First-principles data

According to PBE, orthorhombic Al3AsSb2 (space group #44) has a density of 3.967 g/cm³, a mean distance to the nearest neighbour of 2.561 Å, a lattice constant a of 4.292 Å, a lattice constant b of 12.87 Å, a lattice constant c of 6.056 Å and a mean distance from the Al site to its 4 nearest neighbours of 2.628 Å.

When Al2O3 (hexagonal, R-3c) is measured, the density is 3.97 g/cm³. According to r²SCAN, orthorhombic aluminium oxide (space group #60) has a density of 4.081 g/cm³, a mean distance to the nearest neighbour of 1.857 Å, a lattice constant a of 7.012 Å, a lattice constant b of 4.796 Å, a lattice constant c of 4.935 Å and a mean distance from the Al site to its 6 nearest neighbours of 1.924 Å.

According to PBE, rhombohedral PtCrO2 (space group #166) (remark: not the ground state) has a density of 10.10 g/cm³, a mean distance to the nearest neighbour of 1.994 Å, a lattice constant a of 2.952 Å, a lattice constant c of 18.25 Å and a mean distance from the Pt site to its 2 nearest neighbours of 2.029 Å.

According to PBEsol, rhombohedral MgCdInGa3O8 (space group #160) has a density of 6.028 g/cm³, a mean distance to the nearest neighbour of 2.023 Å, a lattice constant a of 6.057 Å, a lattice constant c of 15.31 Å and a mean distance from the In site to its 6 nearest neighbours of 2.156 Å.

At the r2SCAN+D3(BJ) level, hexagonal phosphorus(III) chloride (space group #173) shows a density of 1.971 g/cm³, a mean distance to the nearest neighbour of 2.056 Å, a lattice constant a of 6.521 Å and a mean distance from the Cl site to its first shell of neighbours of 2.056 Å.

At the PBEsol level, AlBi2FeO6 (space group C2/m) shows a density of 9.005 g/cm³, a mean distance to the nearest neighbour of 1.968 Å, a lattice constant a of 5.466 Å, a lattice constant b of 5.305 Å, a lattice constant c of 7.591 Å and a β of the conventional cell of 90.32 °.

According to PBE, monoclinic Sn5ZnSSe5 (space group #6) has a density of 5.118 g/cm³, a mean distance to the nearest neighbour of 2.657 Å, a lattice constant a of 8.492 Å, a lattice constant b of 4.113 Å, a lattice constant c of 10.46 Å and a β of the conventional cell of 105.3 °.

At the PBEsol level, tetragonal BaCaTiSnO6 (space group #82) shows a density of 5.806 g/cm³, a mean distance to the nearest neighbour of 2.097 Å, a lattice constant a of 5.588 Å, a lattice constant c of 8.061 Å and a mean distance from the Ca site to its 12 nearest neighbours of 2.816 Å.

At the PBEsol level, orthorhombic Co3NiIn2 (space group #38) shows a density of 9.598 g/cm³, a mean distance to the nearest neighbour of 2.516 Å, a lattice constant a of 3.904 Å, a lattice constant b of 3.457 Å, a lattice constant c of 11.92 Å and a mean distance from the In site to its 14 nearest neighbours of 2.818 Å.

At the PBE+D3(BJ) level, hexagonal InGaBiBr (space group #186) shows a density of 5.914 g/cm³, a mean distance to the nearest neighbour of 2.773 Å, a lattice constant a of 4.885 Å, a lattice constant c of 12.86 Å and a mean distance from the Br site to its 3 nearest neighbours of 2.821 Å.

According to PBEsol, ZrHf3O8 (space group C222) has a density of 7.527 g/cm³, a mean distance to the nearest neighbour of 2.050 Å, a lattice constant a of 5.628 Å, a lattice constant b of 10.51 Å, a lattice constant c of 5.628 Å and a mean distance from the Hf site to its 6 nearest neighbours of 2.072 Å.

According to PBEsol, orthorhombic SnGe2C3 (space group #44) has a density of 6.320 g/cm³, a mean distance to the nearest neighbour of 2.003 Å, a lattice constant a of 3.329 Å, a lattice constant b of 10.01 Å, a lattice constant c of 4.731 Å and a mean distance from the Ge site to its 4 nearest neighbours of 1.991 Å.